First-principles data

| compound | symmetry | system | functional | result |
|---|---|---|---|---|
| full-Heusler MgPd2Sb | - | Bi substituting for Sb, 1 in every 8 substituted | HSE06 | electronic density of states near the Fermi level (within about 0.4 eV) 0.251 states/eV per atom |
| MnNi5Se8 | No. 119 | - | LDA | electronic density of states near the Fermi level (within about 0.4 eV) 0.635 states/eV per atom; spin polarization ratio near the Fermi energy -15.61 %; largest local magnetic moment (spin contribution) 2.295 μB |
| Fe3PtPd3Ni5 | No. 6 | neutral Pt-on-Fe antisite defect (next to 6 Ni, 4 Pd and 2 Pt), 24 atoms per supercell | r2SCAN+rVV10 | electronic density of states near the Fermi level (within about 0.4 eV) 0.709 states/eV per atom; spin polarization ratio near the Fermi energy -57.16 %; M_tot per cell 26.6 μB; largest local magnetic moment (spin contribution) 3.391 μB |
| ordered Zr0.5Ti0.5VSi4 | No. 1 | - | r2SCAN | electronic density of states near the Fermi level (within about 0.4 eV) 0.441 states/eV per atom |